Calculated properties

A neutral C interstitial in ScAsSe (space group I4/mmm) (30-atom cell, from the pure elements) was studied in r²SCAN (remark: doubtful), where its energy of formation equals 4.2 eV. A neutral Mo vacancy in MoPtPdNi (space group P4mm) (32-atom cell) was studied in GGA-PBEsol, where its electronic DOS in a window of about ±0.4 eV centered on the Fermi energy equals 0.954 states/eV per atom. Within r2SCAN-L, Ca_Ag⁰ (9-fold site) in Ca5Ag3 (space group No. 69) (in the silver-rich limit, using a cell of 32 atoms) (remark: doubtful: it includes the strain energy of another functional's geometry) is found to have an energy of formation of 2.4 eV. Within SevenNet-0 (machine-learned potential), HfZrTiSe6 (space group No. 8) (remark: doubtful: it includes the strain energy of another functional's geometry) is found to have a formation enthalpy of -1.3 eV/atom. Within GGA-PBEsol, Bi_Sn in orthorhombic CaSnO3 (1 of 8 replaced) is found to have a calculated max. energy gap near EF of 1.454 eV and a calculated HOMO-LUMO energy gap ΔEHL of 0.000 eV. Measurements on undoped CaSnO3 (orthorhombic perovskite, Pnma) find a band gap of 4.4 eV. The (110) surface of Hf2RhAu3 (space group P4mm) (7.4 Å film) was studied in GGA-PBEsol, where its γ_surf equals 1.6 J m-2. Within r2SCAN+D3(BJ), an ultrathin sheet of MoReS4 (space group No. 12) (number of layers: 2) is found to have an electronic DOS in a window of about ±0.2 eV centered on the Fermi energy of 0.433 states/eV per atom. Within DFT-LDA, TaVB4 (space group No. 191) is found to have an electronic DOS in a window of about ±0.2 eV centered on the Fermi energy of 0.402 states/eV per atom.